optB88-vdW//r2SCAN+rVV10 gives (cyclopentadienyl)tris(dimethylamido)hafnium adsorbed on a full inhibitor layer of 3-hexyne (bound by hexyne → C6H9* + ½ H2; 2.7 per nm²), less one molecule per cell, on Cu(111) (clean surface) (1.48 nm² cell) (remark: not checked against measurements) a molecular adsorption energy (negative if bound) of -1.18 eV. RPBE//r2SCAN+rVV10 gives (benzene)(1,3-cyclohexadiene)ruthenium adsorbed on clean (100) surface of TiN (1.16 nm² cell) (remark: not checked against measurements; the adsorbed molecule has a nearly broken bond) a molecular adsorption energy (negative if bound) of 1.20 eV. optB88-vdW//r2SCAN+rVV10 gives chlorotrimethylsilane adsorbed on Mo(110) (clean surface) (1.12 nm² cell) (remark: not checked against measurements) a molecular adsorption energy (negative if bound) of -0.76 eV. optB88-vdW//r2SCAN+rVV10 gives (1-ethyl-1,4-cyclohexadiene)(ethylbenzene)ruthenium adsorbed on a full inhibitor layer of acetylacetone (enol) (bound by Hacac + NH2* → C5H7O2* + NH3; 3.4 per nm²) on amorphous Si3N4 with 4.3 NH2 and 4.3 NH per nm² (1.16 nm² cell) (remark: not checked against measurements; crowded by its periodic images; one patch of a glass that a learned potential made; the slab has a lower form) a molecular adsorption energy (negative if bound) of -1.21 eV. r2SCAN+rVV10 gives bis(ethylcyclopentadienyl)ruthenium adsorbed on a full inhibitor layer of aniline (bound by aniline + OH* → C6H6N* + H2O; 3.9 per nm²) on a-Ta2O5 with an OH site density of 4.7 sites/nm² (1.27 nm² cell) (remark: not checked against measurements; one patch of a glass that a learned potential made; the slab has a lower form) a molecular adsorption energy (negative if bound) of -0.71 eV. RPBE//r2SCAN+rVV10 predicts that methanesulfonic acid adsorbed on W(110) (clean surface) (1.13 nm² cell) (remark: not checked against measurements; a lower, reacted state exists) has a molecular adsorption energy (negative if bound) of -0.18 eV. r2SCAN+rVV10 predicts that (benzene)(1,3-cyclohexadiene)ruthenium adsorbed on a full inhibitor layer of bis(dimethylamino)dimethylsilane (bound by SiMe2(NMe2)2 + H* → SiC4H12N* + C2H7N; 0.7 per nm²) on model SiOCH: methylated a-SiO2, 2.8 Si-CH3 nm⁻², 1.4 OH nm⁻² (1.45 nm² cell) (remark: not checked against measurements; one patch of a glass that a learned potential made; the slab may have a lower form) has a molecular adsorption energy (negative if bound) of -0.67 eV. rev-vdW-DF2//r2SCAN+rVV10 predicts that pentanenitrile adsorbed on Ru(0001) (clean surface) (1.01 nm² cell) (remark: this method missed its lab check on desorption) has a molecular adsorption energy (negative if bound) of -2.15 eV. rev-vdW-DF2//r2SCAN+rVV10 gives HfCl4 adsorbed on a full inhibitor layer of bis(dimethylamino)dimethylsilane (bound by SiMe2(NMe2)2 + H* → SiC4H12N* + C2H7N; 1.8 per nm²) on a-Al2O3 with an OH site density of 7.2 sites/nm² (1.11 nm² cell) (remark: not checked against measurements; includes a rearrangement of the surface; one patch of a glass that a learned potential made; the slab has a lower form) a molecular adsorption energy (negative if bound) of -1.00 eV. optB88-vdW//r2SCAN+rVV10 predicts that tricarbonyl(trimethylenemethane)ruthenium adsorbed on a full inhibitor layer of acetic acid (bound by AcOH + OH* → C2H3O2* + H2O; 5.6 per nm²), less one molecule per cell, on Cu2O(100) with 5.6×10¹⁴ cm⁻² bridging OH (copper native oxide model) (1.43 nm² cell) (remark: not checked against measurements) has a molecular adsorption energy (negative if bound) of -0.86 eV. HSE06-D3(BJ)//r2SCAN+rVV10 predicts that MoO2Cl2 adsorbed on a full inhibitor layer of trimethoxy(propyl)silane (bound by Si(nPr)(OMe)3 + H* → SiC5H13O2* + CH4O; 2.5 per nm²), less one molecule per cell, on a-HfO2 with an OH site density of 6.7 sites/nm² (1.19 nm² cell) (remark: not checked against measurements; includes a rearrangement of the surface; one patch of a glass that a learned potential made) has a molecular adsorption energy (negative if bound) of -1.64 eV. r2SCAN+rVV10 predicts that MoO2Cl2 adsorbed on a full inhibitor layer of butylphosphonic acid (bound by BuPO3H2 + H* → PC4H10O3* + H2; 5.1 per nm²) on Si(100)-2×1:H, with a single H on every dimer atom (1.18 nm² cell) (remark: not checked against measurements) has a molecular adsorption energy (negative if bound) of -0.35 eV.